First-principles data

Q: What does PBEsol give for Ga<sub>5</sub>N<sub>3</sub>SeS<sub>2</sub> (Pmm2, No. 25)?
A: The formation energy referenced to the Pmm2 phases of Ga<sub>5</sub>N<sub>3</sub>Se<sub>3</sub> and Ga<sub>5</sub>N<sub>3</sub>S<sub>3</sub> is -10.97 meV atom⁻¹.